Simulation summary

[r2SCAN ΔSCF on r2SCAN+rVV10 geometries] surface-fluorinated (-111)-oriented monoclinic HfO2 (fluorine areal density 18.3 nm⁻²), surface Hf atom (bonded to 3 O and 4 F, and to P of the adsorbate; 2.1 Å below the adsorbate-free surface's top heavy atom) beside intact adsorbed PH3, coverage 0.76 per nm² (remark: its lab check passed, but had no case like this; the surface is metastable, as it has a lower form; its calibration, in a metal, may not carry over; a bond of the surface opens; less sure for a transition metal in a compound): core-level Hf 4f7/2 binding energy (from the vacuum level of the adsorbate-free surface, calibrated to one measured line) = 24.70 eV